Simulation summary

one aluminum atom on an unsupported 1T-phase TiS₂ monolayer with one sulfur vacancy on the upper side was studied in rev-vdW-DF2 on r²SCAN+rVV10 geometries (remark: not checked against measurements), where its barrier to pass through the sheet from where it lands (from above) equals 1.41 eV and its barrier to pass through the sheet from where it lands (from below) equals 1.47 eV.
the gas-phase dissociative electron attachment e⁻ + SiPh(OMe) → SiPh⁻ + OCH3 was studied in r²SCAN-D4//ωB97X-D3(BJ) (remark: not checked against measurements), where its thermochemical threshold energy at 0 K equals 2.97 eV.
The Si solute–vacancy exchange jump into a neighboring Au site of Au (gold) in Fm-3m (d = 2.92 Å, Δ(x, y, z) = (0, 0.5, 0.5) in fractional coordinates) was studied in RPBE (remark: not checked against measurements; another atom leaves its site on the way), where its energy barrier equals 0.11 eV.
the gas-phase reaction Al(N(CH3)2)3 → Al(CH3NCH2)(N(CH3)2)2 + H was studied in rev-vdW-DF2//PBE0-D3(BJ) (remark: not checked against measurements), where its reaction enthalpy at 298 K equals 368.0 kJ/mol.
Within r²SCAN+rVV10, a surface Cu atom (bonded to 9 Cu, and to Br of the adsorbate; level with the adsorbate-free surface's top heavy atom; one of 4 alike) beside intact adsorbed AlBr3 on clean Cu(111) surface (adsorbed at an areal density of 1.14/nm²) is found to have a shortest bond length Cu-Cu of 2.49 Å, a longest bond length Cu-Cu of 2.56 Å and a bond length Cu-Br (to the adsorbate) of 2.86 Å.
gaseous Ta(SH)5 (name: pentakis(sulfanyl)tantalum) was studied in binary-encounter-Bethe (BEB) theory on Hartree-Fock orbitals with an ωB97M-V threshold (remark: not checked against measurements; Hartree-Fock's electronic state may differ from DFT's), where its total electron-impact ionization cross section at 10 eV equals 0.112 Å², its total electron-impact ionization cross section at 12 eV equals 1.23 Å², its total electron-impact ionization cross section at 15 eV equals 4.51 Å², its total electron-impact ionization cross section at 20 eV equals 10.4 Å², its total electron-impact ionization cross section at 30 eV equals 17.6 Å² and its total electron-impact ionization cross section at 50 eV equals 22.6 Å².
A C atom (in C7H5O2Ru; bonded to O and Ru, and to 3 Ru of the surface; one of 2 alike) of reacted RuCpEt(CO)2 (split into C7H5O2Ru (on Ru) and C2H5 (on Ru)) on Ru(0001), with a quarter layer of O in hcp hollows (2×2) (coverage 0.99 per nm²) was studied in PBEsol ΔSCF on r²SCAN+rVV10 geometries (remark: its lab check passed, but had no case like this; other products may be lower), where its core-level C 1s binding energy (from the Fermi level, calibrated to one measured line) equals 285.74 eV.
Within ωB97X-D3(BJ), the transition state of the gas-phase reaction HfCpCl3 + Si(NH2)4 → Hf(NH2)Cl3 + Si(NH2)3(cyclo[CHCHCHCHCH]) (singlet path, step 1 of 2; second reactant: a molecular model of an amino group; surface modeled: silicon nitride) (remark: another of the model's groups binds in the highest saddle, which may lie too low) is found to have a Si-C distance (bond that the reaction forms) of 2.38 Å and a Si-C Mayer bond order (bond that the reaction forms) of 0.38.
Al+Ta co-substituted Hf₀.₅Zr₀.₅O₂ with the tetragonal P42/nmc structure (cation-site fractions: 3.12% Al, 3.12% Ta) (zero stress, one Hf₁₅Zr₁₅AlTaO₆₄ special quasirandom structure (SQS)) was studied in DFT (r2SCAN) (remark: not checked against measurements; the tetragonal cell is distorted, and is tetragonal only on average; the cell is held, and may deform if free), where its mean optical permittivity equals 4.86.
Within ωB97M-V//ωB97X-D3(BJ), the gas-phase dissociation SiMe3(vinyl) → SiMe3 + C2H3 (remark: not checked against measurements) is found to have a bond dissociation energy at 0 K of 4.36 eV.
a dangling bond of N3≡Ga• type near the Si₃N₄ interface with both polar faces of Al₀.₂₅Ga₀.₇₅N (0.6 Å into the Al0.25Ga0.75N from interface 1, the metal face, (0001), of Al0.25Ga0.75N against Si3N4, total charge 0, reaction: Ga• + H2O → Ga-OH + H) was studied in r²SCAN+rVV10 (remark: one path at one site in one model; the bonds that change differ from those named; a higher saddle may be missing; the products have a lower arrangement; not checked against measurements), where its reverse barrier equals 0.82 eV.
tetragonal (P42/nmc) HfO2 with Al on 6.25% of the cation sites and compensating vacancies on 1.56% of the O sites (clamped to the polar phase's (111) plane at -3% biaxial strain, in its own lowest orientation, one quasi-random Hf30Al2O63 cell) was studied in HSE06 on r²SCAN+rVV10 geometries (remark: not checked against measurements; the tetragonal cell is distorted, and is tetragonal only on average), where its calculated band gap (counting any defect levels) equals 5.88 eV.
CH₃CH₂CHC(ads) → CH₃CHCHC(ads) + H(ads) on Al₃Sc(111) with mixed Al/Sc termination was studied in rev-vdW-DF2 (remark: this method missed its lab check), where its activation barrier from the adsorbed reactant equals 0.61 eV.
Within DFT (r2SCAN), an O atom (bonded to 3 In; 3.89 Å from the defect) at interstitial H (charge -1; as H on metal; nearest metals In at 1.9 Å, In at 1.9 Å, Zn at 2.8 Å, Zn at 2.9 Å and In at 3.1 Å) in amorphous In-Zn oxide (In:Zn = 5:1) (remark: such values missed their lab check; a learned potential made the glass; usually not the lowest form at this charge; includes a lasting rearrangement of the glass) is found to have a quadrupole coupling C_Q of ¹⁷O of 4.67 MHz and a field-gradient asymmetry η of 0.15.
a Si dangling bond (backed by three N) with added Br near the interface of SiO2 on Si3N4 (depth in a-Si₃N₄ = 2.0 Å, relative to interface 1) was studied in DFT (r2SCAN) (remark: one site in one model; shallow levels aren't counted; a lower structure may be missing), where its stable charge across the gap of amorphous Si3N4 equals 0.00 e.
Within DFT (PBEsol), wurtzite-type GaN containing Ti at 18.8% of cation sites and charge-balancing cation vacancies at 6.25% of cation sites (zero stress, one Ga₃₆Ti₉N₄₈ special quasirandom structure (SQS)) (remark: not checked against measurements) is found to have a static permittivity perpendicular to c (at fixed strain) of 11.20 and a static permittivity along c (at fixed strain) of 13.40.